{"formula": "Fe2Co5Si", "sg": "Pbam, #55", "case": "neutral Si on the Fe site (Si_Fe), supercell size: 32 atoms", "xc": "r2SCAN+rVV10", "electronic DOS in a window of about ±0.4 eV centered on the Fermi energy [states/eV per atom]": 0.585, "spin polarisation of the electronic states near the Fermi level [%]": -38.15, "M_tot per cell [Bohr magnetons]": 47.87, "largest local spin magnetic moment μ_spin [Bohr magnetons]": 3.023}
{"formula": "HgZn3S4", "sg": "Pm", "case": "As substituting for S (site 3 of 4), 1 in 16", "xc": "LDA", "remark": "doubtful: it includes the strain energy of another functional's geometry", "substitutional energy [eV]": 2.67}
{"formula": "LaCu7O12", "sg": "Im-3, #204", "case": "neutral vacancy on the Cu sublattice (V_Cu) (6-fold site), supercell size: 40 atoms", "xc": "HSE", "electronic DOS in a window of about ±0.4 eV centered on the Fermi energy [states/eV per atom]": 0.183}
{"formula": "BaZrSiO5", "sg": "C2/c, #15", "case": "neutral vacancy on the O sublattice (V_O) (site 2 of 3), supercell size: 32 atoms", "xc": "GGA-PBEsol", "calculated largest gap near E_F [eV]": 2.238, "calculated E_gap (HOMO-LUMO) [eV]": 2.238}
{"formula": "BaAu2GaAl", "sg": "P4/nmm, #129", "case": "(100)-oriented surface, film thickness 6.9 Å", "xc": "GGA-PBEsol", "γ_surf [J m⁻²]": 0.83}
{"formula": "D022 VPt3", "case": "(100)-oriented surface, film thickness 3.8 Å", "xc": "GGA-PBEsol", "E_vac − E_F [eV]": 5.49}
{"formula": "Ti6Cu5Al", "sg": "P4mm", "case": "neutral Al-on-Ti antisite (site 5 of 6), 48-atom cell", "xc": "GGA-PBEsol", "electronic DOS in a window of about ±0.4 eV centered on the Fermi energy [states/eV per atom]": 0.578}
{"formula": "Pd5Al2", "sg": "C2/c", "case": "(001) surface, 10.7 Å film", "xc": "HSE", "electronic DOS in a window of about ±0.2 eV centered on the Fermi energy [states/eV per atom]": 0.317}